Simulation summary

formula, space group, system, method, remark, dipolar hyperfine coupling constant of ¹⁸¹Ta (T in A∥ = a_iso + 2T) [MHz]
HfO2, Pca2_1, "pair made of substitutional Ta on the Hf site and substitutional Zr on the Hf site, charge 0, spin 1/2, about C1 symmetry, nucleus: Ta with 7 O at 2.02 to 2.26 Å, part of the defect and with the most spin", r2SCAN on HSE06 geometries, "transition-metal guests' couplings missed their lab check; the electron may be partly the host's own; the orbital term is left out, and may be large; the isotropic part lacks core polarization; in a test radical the isotropic part was over 25% off the all-electron value", -64.4